Calculated properties

crystal	symmetry	theory	remark	formation energy [eV/atom]
tetragonal MoRh6Si	P4/mmm	PBEsol	-	-0.36
monoclinic BaSrAg2SbAs	C2/m	HSE06	-	-0.89
PdPt3Te4	C2/m	PET-MAD-S 1.6 (machine-learned potential)	-	-0.24
Rb2CuF5	P4/mmm	r2SCAN+rVV10	not the ground state	-2.46